DFT results

According to r2SCAN + transition-state theory with a kT/h prefactor, a Si•(O₂Si) dangling bond near the Si(110)/SiO2 boundary (1.4 Å into the amorphous SiO2 from interface 1, total charge 0, reaction: Si• + NH3 → Si-NH2 + H) (remark: one path at one site in one model; the released atom ends up bonded, not free; an end point may not be fully relaxed; more than one step, with one saddle converged; not checked against measurements) has a log10(k_forward [s⁻¹]), ZPE included, at 125 °C of 10.8 and a log10(k_forward [s⁻¹]), ZPE included, at 400 °C of 11.9.
According to HSE06 + transition-state theory with a kT/h prefactor, near-interfacial nitrogen vacancy in the Al2O3/GaN(0001) system (4.1 Å into the GaN from interface 1, the Ga face, (0001), of GaN against Al2O3, total charge +2, reaction: H in the N vacancy → the vacancy + H on a nearby anion) (remark: one path at one site in one model; not checked against measurements) has a log10(k_forward [s⁻¹]), ZPE included, at 125 °C of -16.4 and a log10(k_forward [s⁻¹]), ZPE included, at 400 °C of -4.2.